| compound | space group | method | result |
|---|---|---|---|
| ThLi₂N₂ | P3̄m1 | HSE06 hybrid DFT | theoretical direct band gap 3.46 eV; theoretical E_gap with SO coupling 3.17 eV |
| VSc₂N₃ | I4/mmm | r2SCAN meta-GGA | maximum local magnetic moment 1.33 μB; net magnetization 0.00 T; magnitude of the spin polarisation P at the Fermi energy 0.00 %; energy gain of the FM state over the most stable alternative spin configuration -121.8 meV per magnetic atom |